RbAuIBr$_{2}$ (P$\bar{1}$) | PBEsol (remark: doubtful) | mean distance from Br to its nearest neighbour 2.453 Å
Cu$_{3}$ZnPd$_{2}$ (P$\bar{3}$m1) | PBEsol | calculated band gap 0.00 eV